DFT results

[optPBE-vdW] tetragonal BiBa7Sb2O2 (I4/mmm), V_O[0], 24-atom supercell: density of electronic states g(E) within roughly 0.4 eV on either side of the Fermi level = 0.721 states/eV per atom
[r2SCAN] cubic Zn2ZrY (Fm-3m), Sc_Y, 1 of 8 replaced: density of electronic states g(E) within roughly 0.4 eV on either side of the Fermi level = 0.837 states/eV per atom
[BEEF-vdW] Hf2N (Pnnm), (001) surface, 6.4 Å film: density of electronic states g(E) within roughly 0.2 eV on either side of the Fermi level = 0.854 states/eV per atom
[r2SCAN+rVV10] monoclinic Ge2Bi3SbSe8 (Pm): directional harmonic mean hole mass ⟨1/mh*⟩⁻¹ = 0.336 m_e, mixing energy relative to GeBi2Se4 and GeSb2Se4 in the R3m structure = 1.053 meV/atom
[MACE-MPA-0 (machine-learned potential)] NaBeP (P-6m2): volume per atom = 17.5 A^3/atom
[PBEsol] LaAt3, I_At (2-fold site) in a sheet, 1 of 24 replaced: electron affinity χ = 3.66 eV
[LDA] rhombohedral ZnS2C2O6F6 (R-3), sheet, 1 ML: directional harmonic mean hole mass ⟨1/mh*⟩⁻¹ = 2.342 m_e
[HSE06] TiVCrMn (P4mm), (110) surface, 10.2 Å film (remark: doubtful: a missing or small moment may come from starting with too little spin, or none): density of electronic states g(E) within roughly 0.2 eV on either side of the Fermi level = 0.861 states/eV per atom